Calculated properties

GGA-PBEsol gives InCu3O2 [R-3m] (at 10 GPa) a near-Fermi-level density of states (DOS, window half-width ≈ 0.2 eV) of 0.139 states/eV per atom, a polarization-averaged intraband plasma energy of 2.680 eV, an in-plane Drude plasma frequency of 2.982 eV, a c-axis unscreened plasma energy of 1.939 eV, a directionally averaged resistivity–mean free path product of 39.59 10⁻¹⁶ Ω m² and a basal-plane ρλ of 33.08 10⁻¹⁶ Ω m².

optB88-vdW gives Zr2TiC [P-6m2] a near-Fermi-level density of states (DOS, window half-width ≈ 0.2 eV) of 0.665 states/eV per atom.

WC gives Hf₆N₂O [P3̄1m] (on the lattice of Ti6N2O) a near-Fermi-level density of states (DOS, window half-width ≈ 0.2 eV) of 0.642 states/eV per atom.

optB86b-vdW predicts that Y₂Co₄AlGa₃ [Amm2] (on the lattice of Y2Rh4AlGa3) has a near-Fermi-level density of states (DOS, window half-width ≈ 0.2 eV) of 0.685 states/eV per atom.